First-principles data

## LaNiCuGa (R3m), Pt substituting for Ni, 1 in 8
GGA-PBEsol results
substitution energy: -0.90 eV